Simulation summary

Calculations on BaS3V (space group C2/c) with r²SCAN yield a max. atomic moment of 1.67 μB, a magnetization of 0.00 T and a min(E_non-FM) − E_FM of -6 meV per magnetic atom.
With r²SCAN+rVV10, we obtain for Al3O6Rh (space group R-3) a heat of formation of -2.71 eV atom⁻¹.
With HSE06+D3, we obtain for CuHgISe (space group Pmma) a magnetization M of 0.00 μB per atom.
With GGA-PBE, we obtain for Ge3MnSr (space group P63/mmc) a magnetization M of 0.43 μB per atom.